Simulation summary

[r²SCAN+rVV10] CuInTeS(11-1) surface (Cc), top layer Te, then In, from the bulk band edges: electron affinity (EA) = 4.53 eV
[r²SCAN+rVV10] BaCuScTe3(130) surface (Cmcm), top layer Cu, then Ba, from the bulk band edges: electron affinity (EA) = 3.45 eV
[HSE] CuAu-ordered Ga2SbAs (P-4m2), (001) surface, ending in half a plane of Ga over As, from the bulk band edges: electron affinity (EA) = 4.09 eV
[r²SCAN+rVV10] In4Te3(120) surface (Pnnm), top layer a half-occupied layer of Te, then In, from the bulk band edges: electron affinity (EA) = 4.27 eV
[HSE] C5H4N2O5Pb(011) surface (P2_1/c), top layer HO, then CN (out of C2H5ON2), CH5ON (out of C2H5ON2) and C, from the bulk band edges: electron affinity (EA) = 3.04 eV
[r²SCAN] Sr3O2(AsO4) (Cmc2_1), (010) surface plane, top layer 2 O, then O, As and 3 Sr, from the bulk band edges: electron affinity (EA) = 5.14 eV
[r²SCAN] SrTeO3(001) surface (P2_1/c), top layer O, then Sr, from the bulk band edges: electron affinity (EA) = 1.21 eV
[r²SCAN] CsSrF3 (Pm-3m), (210) surface, ending in half a plane of CsF over SrF2, from the bulk band edges: electron affinity (EA) = -0.30 eV
[HSE] Bi5Nb3O15(010) surface (Pnc2), top layer O, then a half-occupied layer of O and O, from the bulk band edges: electron affinity (EA) = 4.95 eV
[r²SCAN+rVV10] BaSrMnSe3 (Pnma), (100) surface, ending in Sr over Se, Ba, Se, Mn and Se, from the bulk band edges: electron affinity (EA) = 1.10 eV
[HSE] AgGaSeS(110) surface (Cc), top layer S, then Ga, from the bulk band edges: electron affinity (EA) = 4.64 eV
[r²SCAN+rVV10] Ag2BeSiTe4 (I-4), (001) surface, ending in half a plane of AgBe over 2 Te, from the bulk band edges: electron affinity (EA) = 4.21 eV